DFT results

According to PBEsol, CSi3O8 in Cmmm (remark: doubtful: the cell is unstable against strain in DFT) has a G_Hill of 125.8 GPa and an E_VRH of 322.7 GPa. At the MACE-MPA-0 (machine-learned potential) level, hexagonal Mn2CoAuGe2 (manganese cobalt gold germanide) in P-6m2, hexagonal (remark: not the ground state) shows a G_Hill of 30.47 GPa, an E_VRH of 84.22 GPa, an elastic modulus C11 of 200.3 GPa, an elastic modulus C12 of 147.8 GPa, an elastic modulus C13 of 66.01 GPa and an elastic modulus C33 of 151.8 GPa. According to EAM (force field), tetragonal Fe-Pd-Pt compound Fe6PdPt in P4/mmm, tetragonal has a G_Hill of 42.80 GPa, an E_VRH of 117.1 GPa, an elastic modulus C11 of 169.1 GPa, an elastic modulus C12 of 136.9 GPa, an elastic modulus C13 of 138.4 GPa and an elastic modulus C33 of 167.6 GPa. At the PET-OMAD-S (machine-learned potential) level, trigonal HfZrTiN3 (hafnium zirconium titanium nitride) in P-3m1, trigonal (P-3m1 ordered phase, 33% dissimilar pairs) shows a G_Hill of 142.0 GPa, an E_VRH of 357.9 GPa, a maximum phonon frequency at Γ (simulation cell) of 558.9 cm⁻¹, a relative energy E_rel (reference: P3m1 ordering) of 1.314 meV per atom, a Voigt-Reuss-Hill Poisson ratio ν_VRH of 0.260 and an aggregate compressional wave velocity VP of 6.908 km/s. At the LDA level, B1 indium mononitride shows a G_Hill of 109.8 GPa, an E_VRH of 276.1 GPa, an elastic modulus C11 of 306.4 GPa, an elastic modulus C12 of 130.8 GPa and an elastic modulus C44 of 127.5 GPa. According to PBEsol, InGa4Sb5 in I-4 has a G_Hill of 28.09 GPa, an E_VRH of 70.79 GPa, an elastic modulus C11 of 81.17 GPa, an elastic modulus C12 of 30.30 GPa, an elastic modulus C13 of 36.09 GPa and an elastic modulus C33 of 75.82 GPa. According to MACE-MPA-0 (machine-learned potential), monoclinic MgCuZn2O4 (magnesium copper zinc oxide) in Pm, monoclinic has a G_Hill of 32.28 GPa, an E_VRH of 89.01 GPa, a Voigt-Reuss-Hill Poisson ratio ν_VRH of 0.379, an aggregate compressional wave velocity VP of 5.878 km/s, a transverse sound velocity vt of the polycrystalline aggregate of 2.596 km/s and a θD from elastic constants of 378.4 K. At the PET-OMat-S (machine-learned potential) level, CoNiSnSi in P4mm shows a G_Hill of 36.30 GPa, an E_VRH of 99.87 GPa, an elastic modulus C11 of 162.1 GPa, an elastic modulus C12 of 148.8 GPa, an elastic modulus C13 of 112.0 GPa and an elastic modulus C33 of 149.8 GPa. According to LDA, tetragonal ScYN2 (scandium yttrium nitride) in P4/mmm, tetragonal has a G_Hill of 147.7 GPa, an E_VRH of 354.9 GPa, an elastic modulus C11 of 391.0 GPa, an elastic modulus C12 of 107.2 GPa, an elastic modulus C13 of 94.39 GPa and an elastic modulus C33 of 409.2 GPa. According to PET-OMAD-S (machine-learned potential), cubic Mo-Ga-Bi compound Mo6GaBi in Pm-3, cubic has a G_Hill of 110.3 GPa, an E_VRH of 284.1 GPa, an elastic modulus C11 of 421.4 GPa, an elastic modulus C12 of 124.2 GPa, an elastic modulus C44 of 90.24 GPa and a Voigt-Reuss-Hill Poisson ratio ν_VRH of 0.288. At the PET-MAD-S 1.6+D3(BJ) (machine-learned potential) level, rhombohedral ordered Ba0.25Sr0.75F2 in R-3m, rhombohedral shows a G_Hill of 32.61 GPa, an E_VRH of 84.87 GPa, an elastic modulus C11 of 113.6 GPa, an elastic modulus C12 of 49.13 GPa, an elastic modulus C13 of 50.11 GPa and an elastic modulus C33 of 114.2 GPa. According to SevenNet-l3i5 (machine-learned potential), orthorhombic RbNbSe3 (rubidium niobium selenide) in Amm2, orthorhombic has a G_Hill of 12.04 GPa, an E_VRH of 33.12 GPa, a Voigt-Reuss-Hill Poisson ratio ν_VRH of 0.375, an aggregate compressional wave velocity VP of 3.535 km/s, a transverse sound velocity vt of the polycrystalline aggregate of 1.581 km/s and a θD from elastic constants of 173.6 K. At the PET-OMat-S+D3(BJ) (machine-learned potential) level, rhombohedral ordered Ga0.5Al0.5P in R3m, rhombohedral shows a G_Hill of 49.15 GPa, an E_VRH of 123.6 GPa, an elastic modulus C11 of 160.1 GPa, an elastic modulus C12 of 52.33 GPa, an elastic modulus C13 of 42.26 GPa and an elastic modulus C33 of 169.6 GPa. At the SevenNet-0 (machine-learned potential) level, cubic ordered Mg0.25Zn0.75Se in Pm-3m, cubic shows a G_Hill of 31.17 GPa, an E_VRH of 81.17 GPa, an elastic modulus C11 of 102.9 GPa, an elastic modulus C12 of 50.95 GPa, an elastic modulus C44 of 35.22 GPa and a Voigt-Reuss-Hill Poisson ratio ν_VRH of 0.302. According to PBE, hexagonal InCuSc2O4 (indium copper scandium oxide) in P-6m2, hexagonal has a G_Hill of 53.34 GPa, an E_VRH of 139.5 GPa, an elastic modulus C11 of 203.4 GPa, an elastic modulus C12 of 59.66 GPa, an elastic modulus C13 of 67.34 GPa and an elastic modulus C33 of 315.2 GPa. According to PBEsol, hawleyite (cadmium monosulfide) has a G_Hill of 17.63 GPa, an E_VRH of 48.28 GPa, a ΔE relative to the WZ phase of 1.66 meV per atom, a Voigt-Reuss-Hill Poisson ratio ν_VRH of 0.369 and an aggregate compressional wave velocity VP of 4.182 km/s. Experimentally, CdS (P63mc) has a Young's modulus of 45 GPa and a Poisson's ratio of 0.38. Experimentally, CdS (hexagonal, P63mc) has a shear modulus of 15 GPa (293 K, polycrystal average from single-crystal data). Experimentally, CdS (hexagonal, point group 6mm, P63mc) has a longitudinal speed of sound of 4500 m/s, or 4.5 km/s (single crystal, extensional mode).